LAK run on NiRu2HfSi4 [Pm, no. 6] finished: N(E) within ~0.2 eV of E_F = 0.277 states/eV per atom
GFN1-xTB (tight binding) run on B2NP [R3m, no. 160], +0.8% biaxial strain in the (11-20) plane finished: E(ε) − E(0) = 1.919 meV per atom, average in-plane stress (tensile positive) = 4.219 GPa
PBEsol run on AlMn2ScC [P4/mmm, no. 123], spins alternating (110) planes finished: V/N = 12.8 Å3/atom
GFN1-xTB (tight binding) run on ordered AlP0.6As0.4 [Cm, no. 8] finished: V/N = 21.4 Å3/atom
PBEsol run on Sn2GeSeTe2 [P-3m1, no. 164], -1.6% biaxial strain in the (0001) plane finished: relative change in the (0001) interplanar spacing = 1.688 %
rigid-ion Morse (force field) run on Zn2MgO3 [P-3m1, no. 164], +4.5% biaxial strain in the (0001) plane finished: E(ε) − E(0) = 39.14 meV per atom, average in-plane stress (tensile positive) = 14.01 GPa
PBEsol run on ordered Zr0.5Ti0.5Sn [Pmn2_1, no. 31], -2.25% biaxial strain in the (010) plane, other dimensions held (remark: doubtful) finished: N(E) within ~0.2 eV of E_F = 0.351 states/eV per atom
PBE+U run on Rb2NiZn3F10 [P-1] finished: net magnetic moment μ = 0.12 μB per atom